Simulation summary

compound  space group  method  formation energy from the elements [eV per atom]
ordered Hf$_{0.5}$Zr$_{0.5}$N  #164  PBEsol  -1.96
LaBiO$_{3}$  #25  PBE+D3(BJ)  -2.25